Simulation summary

Task: estimate the HSE06 result for the (010) surface plane of Cd₂Zn₃S₄Se (space group Imm2, no. 44) (7.9-Å-thick slab).
Answer: average nearest-neighbour interatomic distance 2.362 angstrom, film thickness measured between the outermost atomic centers 6.431 angstrom and closest atom–atom distance 2.290 angstrom

Task: estimate the HSE06 result for the (100) surface plane of KEuPdO₃ (space group C2/m, no. 12) (6.3-Å-thick slab).
Answer: E_vac − E_CBM 2.25 eV

Q: What does r2SCAN give for Zr substituting for Hf in HfCo4Al3 (space group P4/mmm) (1 in 4)?
A: The D(E) averaged from about 0.4 eV below to about 0.4 eV above EF is 0.404 states/eV per atom, the spin polarization near EF is 44.70 %, the net spin magnetization integrated over the cell is 5.921 Bohr magnetons and the max. atomic spin moment ms is 0.561 Bohr magnetons.

Task: estimate the PBEsol result for a neutral vacant Ir site in Fr₄IrO₄ (space group C2/m, no. 12) (periodic cell with 36 atoms) (remark: not the ground state).
Answer: net spin magnetization integrated over the cell 7.091 Bohr magnetons and max. atomic spin moment ms 0.775 Bohr magnetons

Task: estimate the PBEsol result for the (112̄0) surface plane of CsRbZn₂P₂ (space group P3̄m1, no. 164) (8.1-Å-thick slab).
Answer: surface energy per unit area 0.42 J/m2

Q: What does HSE12 give for the (11-20) surface of CaYRh4Sn2 (space group P-6m2) (6.7 Å film)?
A: The work function Φ is 3.75 eV.

Task: estimate the r2SCAN+rVV10 result for a free-standing 2D crystal of Ta₂WS₅Se (space group Cm, no. 8) (number of layers: 1).
Answer: energy of cleavage 0.38 J/m2

Q: What does MACE-MPA-0 (machine-learned potential) give for the (100) surface plane of Ni₂AuIn (space group I4̄m2, no. 119) (3.8-Å-thick slab)?
A: The surface energy per unit area is 1.12 J/m2.

Q: What does AM05 give for a thin (110)-oriented layer of CoGaGe (thickness: approx. 10 Å, indexing: ordered cell, substitution: Fe for outermost Co)?
A: The work function Φ is 4.38 eV.

Q: What does revTPSS give for ZrCo₅ (space group F4̄3m, no. 216)?
A: The D(E) averaged from about 0.4 eV below to about 0.4 eV above EF is 1.293 states/eV per atom, the spin polarization near EF is -70.74 % and the max. atomic spin moment ms is 1.714 Bohr magnetons.

Task: estimate the LDA result for MgY₂Ni (space group P4/mmm, no. 123) (remark: doubtful: it includes the strain energy of another functional's geometry).
Answer: ΔHf -0.22 eV/atom

Q: What does PET-OMAD-S (machine-learned potential) give for the (110) surface plane of AgSn₄Se₅ (space group I4/m, no. 87) (19.6-Å-thick slab)?
A: The surface energy per unit area is 0.37 J/m2.

Task: estimate the SevenNet-l3i5 (machine-learned potential) result for a neutral Cu vacancy in Ir4CuGa3 (space group I4/mmm) (32-atom cell, from the pure elements).
Answer: formation energy E_f 0.78 eV

Task: estimate the BEEF-vdW result for the (010) surface plane of Cd₂ZnS₂Te (space group Cm, no. 8) (6.2-Å-thick slab).
Answer: E_vac − E_VBM 5.87 eV

Task: estimate the HSE06 result for the (112̄0) surface plane of Ta₄Mo₃ (space group R3m, no. 160) (6.8-Å-thick slab).
Answer: D(E) averaged from about 0.2 eV below to about 0.2 eV above EF 0.774 states/eV per atom

Q: What does PBEsol+SOC give for BaYb₂NiO₅ (space group Immm, no. 71) (remark: 4f moments left out)?
A: The net magnetic moment μ is 0.12 μ_B/atom.

Q: What does PBEsol give for Hg substituting for Tl in MgTl2CoF6 (space group Fm-3m) (1 in 6)?
A: The D(E) averaged from about 0.4 eV below to about 0.4 eV above EF is 0.439 states/eV per atom, the spin polarization near EF is -82.75 %, the net spin magnetization integrated over the cell is 9.543 Bohr magnetons and the max. atomic spin moment ms is 2.725 Bohr magnetons.

Q: What does PET-MAD-S 1.6 (machine-learned potential) give for Br substituting for Se (4-fold site) in Mo6BiSe8 (space group R-3) (1 in 16)?
A: The substitutional energy is -0.14 eV.

Task: estimate the HSE12s result for a neutral vacant La site in MgLaSn (space group P4/nmm, no. 129) (periodic cell with 24 atoms).
Answer: D(E) averaged from about 0.4 eV below to about 0.4 eV above EF 0.545 states/eV per atom

Task: estimate the r2SCAN+SOC result for the (100) surface plane of ZrAsS (space group Immm, no. 71) (8.9-Å-thick slab).
Answer: D(E) averaged from about 0.2 eV below to about 0.2 eV above EF 0.118 states/eV per atom

Q: What does PBEsol give for a neutral B interstitial in Rh₇Ga (space group Fm3̄m, no. 225) (32-atom cell, Ga-rich growth conditions) (remark: doubtful)?
A: The formation energy E_f is 0.35 eV.

Task: estimate the r2SCAN+SOC result for Mg₂Pb₂Se₃Te (space group P1, no. 1).
Answer: calculated Eg^dir 1.052 eV

Q: What does PBEsol give for the (110) surface plane of Zr₂MnCu (space group P4/mmm, no. 123) (6.8-Å-thick slab)?
A: The work function Φ is 4.10 eV.

Task: estimate the r2SCAN+D3(BJ) result for a free-standing 2D crystal of TaSn₂Se₆ (space group C2/m, no. 12) (number of layers: 1).
Answer: D(E) averaged from about 0.2 eV below to about 0.2 eV above EF 0.176 states/eV per atom

Task: estimate the PET-MAD-S 1.6 (machine-learned potential) result for YScPd₂ (space group P4/mmm, no. 123).
Answer: volume per atom 19.7 A^3/atom

Task: estimate the HSE06 result for Ti₆CN₂O₃ (space group C2/m, no. 12) (remark: doubtful: it includes the strain energy of another functional's geometry).
Answer: ΔHf -2.10 eV/atom

Q: What does r2SCAN give for La6PSb5 (space group C2/m)?
A: The unit-cell parameter a is 7.944 angstrom, the lattice constant b is 13.75 angstrom and the unit-cell parameter c is 7.936 angstrom.

Q: What does r2SCAN give for a Sn substitutional on Ga (site 2 of 2) in ordered Sc₀.₆₂₅Ga₀.₃₇₅N (space group P2/m, no. 10) (site fraction 1/6)?
A: The unit-cell parameter a is 5.403 angstrom, the lattice constant b is 6.267 angstrom, the unit-cell parameter c is 5.440 angstrom, the average of the 6 shortest interatomic distances from the doping site is 2.200 angstrom and the change in cell volume per atom is 1.520 %.

Task: estimate the HSEsol result for the (001) surface of ε-Cu3Sn (space group Pmmn) (9.6 Å film) (remark: doubtful).
Answer: work function Φ 4.46 eV

Task: estimate the HISS result for the (010) surface plane of V₄Ni₂P₃ (space group Amm2, no. 38) (15.7-Å-thick slab).
Answer: calculated band gap 0.00 eV

Task: estimate the HSE06 result for the (100) surface of ZrNbSb (space group Pnma) (7.3 Å film).
Answer: work function Φ 2.74 eV

Task: estimate the vdW-DF2 result for Y₆LuGaO (space group F4̄3m, no. 216) (remark: doubtful: it includes the strain energy of another functional's geometry).
Answer: ΔHf -0.72 eV/atom